ZrNI (space group R-3m) by r²SCAN+rVV10 -> elastic constant (C11) 163 GPa, elastic constant (C12) 59.3 GPa, elastic constant (C13) 13.7 GPa, elastic constant (C33) 51.8 GPa, elastic constant (C44) 10.4 GPa, elastic constant (C14) 2.3 GPa
Sc4CoRu (space group P4/mmm) by r²SCAN -> elastic constant (C11) 193 GPa, elastic constant (C12) 34.1 GPa, elastic constant (C13) 46.9 GPa, elastic constant (C33) 108 GPa, elastic constant (C44) 44.5 GPa, elastic constant (C66) 39.1 GPa
MnNi5Zn4 (space group P4/mmm) by r²SCAN -> elastic constant (C11) 194 GPa, elastic constant (C12) 159 GPa, elastic constant (C13) 145 GPa, elastic constant (C33) 206 GPa, elastic constant (C44) 121 GPa, elastic constant (C66) 125 GPa
Zr5O2N5 (space group Cm) by r²SCAN -> elastic constant (C44) 66.6 GPa, elastic constant (C55) 130 GPa, elastic constant (C66) 158 GPa, elastic constant (C15) -23.5 GPa, elastic constant (C25) -10.9 GPa, elastic constant (C35) 2.1 GPa